DFT results

1. clean α-Al2O3(0001) surface, surface Al atom (bonded to 3 O, and to Si of the adsorbate; 0.5 Å above the adsorbate-free surface's top heavy atom) beside intact adsorbed SiH2, 0.73 nm⁻² coverage: r2SCAN ΔSCF on r2SCAN+rVV10 geometries (remark: its lab check passed, but had no case like this; its calibration, in a metal, may not carry over; at best metastable, as a reacted form is lower) Al 2p3/2 core-level binding energy (CLBE, from the surface's pre-adsorption vacuum level, aligned to one measured peak) 78.27 eV
2. Al(111) (clean surface), surface Al atom (bonded to 9 Al, and to Zr of the adsorbate; 0.2 Å above the adsorbate-free surface's top heavy atom) beside intact adsorbed ZrCp(NMe2)3, 0.91 nm⁻² coverage: r2SCAN ΔSCF on r2SCAN+rVV10 geometries (remark: its lab check passed, but had no case like this; partly dissociated, with a bond stretched by over 18%) Al 2p3/2 BE (vs. EF, one-point calibration to experiment) 72.43 eV, binding energy offset of the aluminum 2p3/2 photoemission peak from the substrate's own peak -0.22 eV, Al 2p3/2 initial-state shift vs. the substrate line -0.19 eV, Al 2p3/2 core-level shift from the substrate line (final-state part only) -0.03 eV
3. bare, unpassivated (10-10) AlN, surface Al atom (bonded to 3 N, and to F of the adsorbate; 0.2 Å below the adsorbate-free surface's top heavy atom; one of 2 alike) beside intact adsorbed hexafluoroacetylacetone (enol), 1.08 nm⁻² coverage: PBEsol ΔSCF on r2SCAN+rVV10 geometries (remark: its lab check passed, but had no case like this; its calibration, in a metal, may not carry over; at best metastable, as a reacted form is lower) Al 2p3/2 core-level binding energy (CLBE, from the surface's pre-adsorption vacuum level, aligned to one measured peak) 78.24 eV
4. α-cristobalite SiO2(101) with OSiMe3 and OH coverages of 2.4 and 2.4 nm⁻², Al atom (bonded to H and 2 C, and to O of the surface) of intact adsorbed AlHMe2, 0.61 nm⁻² coverage: PBEsol ΔSCF on r2SCAN+rVV10 geometries (remark: its lab check passed, but had no case like this; one of several forms of this termination; its calibration, in a metal, may not carry over) Al 2p3/2 core-level binding energy (CLBE, from the surface's pre-adsorption vacuum level, aligned to one measured peak) 77.43 eV
5. Si0.5Ge0.5(100) passivated with OH on the Si end and H on the Ge end of every dimer, switching sides from one dimer to the next in the row, Al atom (in C4H10Al; bonded to 2 C, and to O of the surface) of reacted AlEt3 (split into C4H11AlO (with OH from the slab, with no bond to the surface) and C2H5 (on Si)), 0.82 nm⁻² coverage: HSE06 ΔSCF on r2SCAN+rVV10 geometries (remark: its lab check passed, but had no case like this; one random arrangement of the alloy; its calibration, in a metal, may not carry over; other products may be lower) Al 2p3/2 core-level binding energy (CLBE, from the surface's pre-adsorption vacuum level, aligned to one measured peak) 78.50 eV
6. p(2×2) asymmetric-dimer reconstruction of clean Ge(100), Al atom (in C2H6Al; bonded to 2 C, and to 2 Ge of the surface) of the adsorbed product of the step AlMe3 → AlMe2* + Me*, 0.78 nm⁻² coverage: r2SCAN ΔSCF on r2SCAN+rVV10 geometries (remark: its lab check passed, but had no case like this; its calibration, in a metal, may not carry over; the product may have lower forms) Al 2p3/2 core-level binding energy (CLBE, from the surface's pre-adsorption vacuum level, aligned to one measured peak) 77.26 eV
7. bare, unpassivated (110) NiAl, surface Al atom (bonded to 6 Ni and 2 Al, and to N of the adsorbate; 0.2 Å above the adsorbate-free surface's top heavy atom) beside intact adsorbed EtNH2, 1.08 nm⁻² coverage: r2SCAN ΔSCF on r2SCAN+rVV10 geometries (remark: its lab check passed, but had no case like this; its calibration, in a metal, may not carry over) Al 2p3/2 BE (vs. EF, one-point calibration to experiment) 72.74 eV
8. Cu(111) (clean surface), Al atom (in C2H6Al; bonded to 2 C, and to 3 Cu of the surface) of the adsorbed product of the step AlHMe2 → AlMe2* + H*, 1.14 nm⁻² coverage: PBEsol ΔSCF on r2SCAN+rVV10 geometries (remark: its lab check passed, but had no case like this; its calibration, in a metal, may not carry over; the product may have lower forms) Al 2p3/2 BE (vs. EF, one-point calibration to experiment) 72.50 eV
9. Co(0001) (clean surface), Al atom (in C2H6Al; bonded to 2 C, and to 3 Co of the surface) of the adsorbed product of the step AlMe3 → AlMe2* + Me*, 1.19 nm⁻² coverage: RPBE ΔSCF on r2SCAN+rVV10 geometries (remark: its lab check passed, but had no case like this; its calibration, in a metal, may not carry over; the product may have lower forms) Al 2p3/2 BE (vs. EF, one-point calibration to experiment) 72.23 eV
10. bare Ag(111), Al atom (in C2H6Al; bonded to 2 C, and to 3 Ag of the surface) of the adsorbed product of the step AlMe3 → AlMe2* + Me*, coverage 0.87 per nm²: r2SCAN ΔSCF on r2SCAN+rVV10 geometries (remark: its lab check passed, but had no case like this; its calibration, in a metal, may not carry over; the product may have lower forms) Al 2p3/2 BE (vs. EF, one-point calibration to experiment) 72.75 eV
11. bare C54-TiSi2(001), Al atom (in CH3AlCl2; bonded to C and 2 Cl, and to 2 Si and 2 Ti of the surface) of reacted AlMeCl2 (inserted into a surface bond), coverage 0.64 per nm²: RPBE ΔSCF on r2SCAN+rVV10 geometries (remark: its lab check passed, but had no case like this; the thin slab distorts; the surface is metastable, as it has a lower form; its calibration, in a metal, may not carry over; other products may be lower) Al 2p3/2 BE (vs. EF, one-point calibration to experiment) 74.09 eV
12. adsorbate-free β-Si3N4(0001), Al atom (bonded to 3 C, and to N of the surface) of intact adsorbed AlEt3, 0.67 nm⁻² coverage: PBEsol ΔSCF on r2SCAN+rVV10 geometries (remark: its lab check passed, but had no case like this; the surface is metastable, as it has a lower form; its calibration, in a metal, may not carry over; at best metastable, as a reacted form is lower) Al 2p3/2 core-level binding energy (CLBE, from the surface's pre-adsorption vacuum level, aligned to one measured peak) 79.27 eV
13. clean rutile-TiO2(110) slab, Al atom (in C2H6Al; bonded to 2 C, and to 2 O of the surface) of the adsorbed product of the step AlMe3 → AlMe2* + Me*, 0.87 nm⁻² coverage: PBEsol ΔSCF on r2SCAN+rVV10 geometries (remark: its lab check passed, but had no case like this; its calibration, in a metal, may not carry over; the product may have lower forms) Al 2p3/2 core-level binding energy (CLBE, from the surface's pre-adsorption vacuum level, aligned to one measured peak) 78.38 eV